First-principles data

The reaction O-H* + Hf(MeCp)2Me(OMe) → O-Hf(MeCp)2Me* + MeOH (Hf(MeCp)2Me(OMe) = methoxo(methyl)bis(methylcyclopentadienyl)hafnium) at a full inhibitor layer of acetylacetone (enol) (bound by Hacac + OH* → C5H7O2* + H2O; 3.3 per nm²), less one molecule per cell, on non-crystalline HfO2 with 6.7 surface OH groups per square nanometer (1.19 nm² cell) was studied in r2SCAN+rVV10 (remark: a spectator ligand has slipped on or left its metal; one patch of a glass that a learned potential made), where its Bader charge of the reacting H atom at the transition state equals 0.62 e and its Bader charge of the reacting Hf atom at the transition state equals 2.32 e.
Within r2SCAN+rVV10, the reaction O-H* + RuO4 → O-RuO3(OH)* at a full inhibitor layer of trimethoxy(propyl)silane (bound by Si(nPr)(OMe)3 + H* → SiC5H13O2* + CH4O; 2.8 per nm²) on non-crystalline SiO2 with 4.1 surface OH groups per square nanometer (1.45 nm² cell) (remark: an unconfirmed saddle; one patch of a glass that a learned potential made; the slab has a lower form) is found to have a Bader charge of the reacting H atom at the transition state of 0.66 e and a Bader charge of the reacting Ru atom at the transition state of 2.43 e.
Within r2SCAN+rVV10, the reaction N-H* + SiH3(NMe2) → N-SiH3* + HNMe2 (first ligand exchange) on β-Si3N4(0001) functionalized with 6.0 NH2 and 6.0 NH per square nanometer (1.50 nm² cell) (remark: charges from the smooth valence density) is found to have a Bader charge on the reacting H atom in the transition state of 0.50 e and a Bader charge on the reacting Si atom in the transition state of 2.76 e.
The reaction O-H* + HfCl4 → O-HfCl3* + HCl (first ligand exchange) on hydroxylated α-Al2O3(0001), with 15.3 bridging OH per nm² (1.37 nm² cell) was studied in r2SCAN+rVV10, where its Bader charge of the reacting H atom at the transition state equals 0.45 e, its Bader charge of the reacting Hf atom at the transition state equals 2.60 e and its Bader charge of the reacting Cl atom at the transition state equals -0.50 e.
The reaction CH3(g) + H* → CH4(g) (abstraction by a radical) at a surface C atom on H-covered diamond(111) (0.88 nm² cell) was studied in r2SCAN+rVV10, where its Bader charge of the reacting H atom at the transition state equals 0.13 e.
Within r2SCAN+rVV10, the reaction [C4H10O3P]H* + HfCl4 → [C4H10O3P]HfCl3* + HCl at a full inhibitor layer of butylphosphonic acid (bound by BuPO3H2 + OH* → PC4H10O3* + H2O; 3.4 per nm²) on non-crystalline TiO2 with 4.1 surface OH groups per square nanometer (1.46 nm² cell) (remark: an unconfirmed saddle; one patch of a glass that a learned potential made) is found to have a Bader charge of the reacting H atom at the transition state of 0.49 e, a Bader charge of the reacting O atom at the transition state of -1.49 e, a Bader charge of the reacting Hf atom at the transition state of 2.57 e and a Bader charge of the reacting Cl atom at the transition state of -0.52 e.
The reaction O-H* + MoO2Br2 → O-MoO2Br* + HBr on TiN(111) with θ(O) = 1 at the next N sites and θ(H) = 1/3 on top of the O (0.93 nm² cell) was studied in r2SCAN+rVV10, where its Bader charge of the reacting H atom at the transition state equals 0.34 e, its Bader charge of the reacting Mo atom at the transition state equals 2.46 e and its Bader charge of the reacting Br atom at the transition state equals -0.36 e.
The reaction O-H* + Hf(NMe2)4 → O-Hf(NMe2)3* + HNMe2 (Hf(NMe2)4 = tetrakis(dimethylamido)hafnium) at a full inhibitor layer of butanethiol (bound by BuSH + OH* → C4H9S* + H2O; 3.0 per nm²), less one molecule per cell, on hydroxylated monoclinic ZrO2 (-111) surface with a bridging OH density of 4.5 nm⁻² (1.33 nm² cell) was studied in r2SCAN+rVV10 (remark: an unconfirmed saddle), where its Bader charge of the reacting H atom at the transition state equals 0.60 e, its Bader charge of the reacting Hf atom at the transition state equals 2.51 e and its Bader charge of the reacting N atom at the transition state equals -1.23 e.
Within r2SCAN+rVV10, the reaction O-H* + MoO2(acac)2 → O-MoO(OH)(acac)2* (MoO2(acac)2 = bis(acetylacetonato)dioxomolybdenum) on amorphous Ta2O5 with 4.7 OH per nm² (1.27 nm² cell) (remark: one patch of a glass that a learned potential made; the slab has a lower form) is found to have a Bader charge of the reacting H atom at the transition state of 0.64 e and a Bader charge of the reacting Mo atom at the transition state of 2.80 e.
Within r2SCAN+rVV10, the reaction NH2* + H* → NH3(g) (recombinative desorption) at two neighbouring top atoms (Ga-NH2 and Ga-H) on In0.25Ga0.75N(0001) with co-adsorbed H on surrounding sites (H on three top atoms in four, 1.11 nm² cell) (remark: one random arrangement of the alloy) is found to have a Bader charge of the reacting H atom at the transition state of 0.10 e and a Bader charge of the reacting N atom at the transition state of -1.20 e.
Within r2SCAN+rVV10, the reaction Et* → CH2=CH2* + H* (ligand's decomposition on a metal; following C2H6 → Et* + H) on bare Cu(111) surface (0.88 nm² cell) is found to have a Bader charge of the reacting H atom at the transition state of -0.15 e.
The reaction O-H* + In(acac)3 → O-In(acac)2* + Hacac (first ligand exchange) on hydroxylated bixbyite In2O3(111), OH_br density = 3.4 nm⁻² (br = bridging) (1.78 nm² cell) was studied in r2SCAN+rVV10 (remark: crowded by its periodic images), where its Bader charge of the reacting H atom at the transition state equals 0.64 e and its Bader charge of the reacting In atom at the transition state equals 2.03 e.
Within r2SCAN+rVV10, the reaction S-H* + SiMe3(NMe2) → S-SiMe3* + HNMe2 (first ligand exchange) on zinc-blende ZnS(110), with one H2S for each top Zn, a third of them split into SH and H (1.22 nm² cell) (remark: the reference surface relaxed to a lower form; the saddle covers only a later part of the step) is found to have a Bader charge of the reacting H atom at the transition state of 0.42 e, a Bader charge of the reacting Si atom at the transition state of 2.73 e and a Bader charge of the reacting N atom at the transition state of -1.15 e.
Within r2SCAN+rVV10, the reaction N-H* + MgCp2 → N-Mg(C5H5)* + CpH (first ligand exchange) on AlN(10-10) surface terminated by one NH2 per top-layer Al and one H per top-layer N (0.93 nm² cell) is found to have a Bader charge of the reacting H atom at the transition state of 0.25 e and a Bader charge of the reacting Mg atom at the transition state of 1.70 e.
Within r2SCAN+rVV10, the reaction CH3* + H* → CH4(g) (recombinative desorption) at two neighbouring top atoms (Si-CH3 and Si-H) on otherwise hydrogen-covered (0001) face of 4H-SiC (0.98 nm² cell) (remark: charges from the smooth valence density) is found to have a Bader charge on the reacting H atom in the transition state of 0.13 e and a Bader charge on the reacting C atom in the transition state of -0.52 e.
Within r2SCAN+rVV10, the reaction CH3* + H* → CH4(g) (recombinative desorption) at two neighbouring top atoms (Ga-CH3 and Ga-H) on otherwise H-covered GaN(0001), with one Si atom in the nearest like top site that isn't bonded to the site (H on three top atoms in four, 1.05 nm² cell) is found to have a Bader charge of the reacting H atom at the transition state of 0.09 e and a Bader charge of the reacting C atom at the transition state of -0.43 e.
Within r2SCAN+rVV10, the reaction O-H* + Hf(MeCp)2Me(OMe) → O-Hf(MeCp)2Me* + MeOH (Hf(MeCp)2Me(OMe) = methoxo(methyl)bis(methylcyclopentadienyl)hafnium) on Cu2O(100) slab with 5.6 bridge-bonded OH per nm² (native Cu oxide model) (1.43 nm² cell) is found to have a Bader charge of the reacting H atom at the transition state of 0.62 e and a Bader charge of the reacting Hf atom at the transition state of 2.29 e.
Within r2SCAN+rVV10, the reaction O-H* + Hf(NMe2)4 → O-Hf(NMe2)3* + HNMe2 (first ligand exchange) on hydroxylated β-Ga2O3(010), with 5.8 terminal OH and 5.8 bridging OH per nm² (1.37 nm² cell) (remark: other bonds change too) is found to have a Bader charge of the reacting H atom at the transition state of 0.59 e, a Bader charge of the reacting Hf atom at the transition state of 2.55 e and a Bader charge of the reacting N atom at the transition state of -1.25 e.
Within r2SCAN+rVV10, the reaction [C4H3N]H* + Hf(NMe2)4 → [C4H3N]Hf(NMe2)3* + HNMe2 (Hf(NMe2)4 = tetrakis(dimethylamido)hafnium) at a full inhibitor layer of pyrrole (bound by pyrrole → C4H4N* + ½ H2; 4.7 per nm²) on pristine W(110) (1.48 nm² cell) (remark: an unconfirmed saddle) is found to have a Bader charge of the reacting H atom at the transition state of 0.48 e and a Bader charge of the reacting Hf atom at the transition state of 2.40 e.
The reaction MoCp2H2 → MoH(C5H5)2* + H* (MoCp2H2 = bis(cyclopentadienyl)dihydridomolybdenum) at a full inhibitor layer of aniline (bound by aniline → C6H6N* + ½ H2; 2.6 per nm²), less one molecule per cell, on pristine Mo(110) (1.54 nm² cell) was studied in r2SCAN+rVV10, where its Bader charge of the reacting H atom at the transition state equals -0.43 e.
Within r2SCAN+rVV10, the reaction [C2H2N3]H* + Hf(NMe2)4 → [C2H2N3]Hf(NMe2)3* + HNMe2 (Hf(NMe2)4 = tetrakis(dimethylamido)hafnium) at a full inhibitor layer of 1,2,4-triazole (bound by triazole → C2H3N3*; 3.8 per nm²), less one molecule per cell, on bare Ru(0001) (1.57 nm² cell) is found to have a Bader charge of the reacting H atom at the transition state of 0.48 e and a Bader charge of the reacting Hf atom at the transition state of 2.52 e.
Within r2SCAN+rVV10, the reaction O-H* + MoO2Cl2 → O-MoO2Cl* + HCl at a full inhibitor layer of acetic acid (bound by AcOH + OH* → C2H3O2* + H2O; 3.4 per nm²) on amorphous WO3 with 4.1 OH per nm² (a model of tungsten's native oxide) (1.46 nm² cell) (remark: an unconfirmed saddle; one patch of a glass that a learned potential made) is found to have a Bader charge of the reacting H atom at the transition state of 0.49 e, a Bader charge of the reacting Mo atom at the transition state of 2.57 e and a Bader charge of the reacting Cl atom at the transition state of -0.48 e.
Within r2SCAN+rVV10, the reaction OH* + EtOH → OEt* + H2O (EtOH = ethanol) on Mo native oxide, modeled as a-MoO3 with 4.1 OH/nm² (1.46 nm² cell) (remark: one patch of a glass that a learned potential made) is found to have a Bader charge of the reacting H atom at the transition state of 0.66 e.
Within r2SCAN+rVV10, the reaction N-H* + SnCl4 → N-SnCl3* + HCl on amorphous Si2N2O with 1.7 NH2, 3.4 OH and 3.4 NH per nm² (1.18 nm² cell) (remark: one patch of a glass that a learned potential made; the slab has a lower form) is found to have a Bader charge of the reacting H atom at the transition state of 0.51 e, a Bader charge of the reacting Sn atom at the transition state of 2.16 e and a Bader charge of the reacting Cl atom at the transition state of -0.65 e.